Calculated properties

crystal, method, d(B–F) at the transition state for the bond being cleaved [angstrom], "magnitude of the imaginary vibrational wavenumber at the saddle point, slab kept rigid [cm^-1]", net Bader charge of the adsorbate at the transition state [e], ZPE correction to the forward barrier [eV]
dissociation of adsorbed BHF₂ into adsorbed BHF and F on Mo(110), rev-vdW-DF2, 1.87, 279, -0.97, -0.04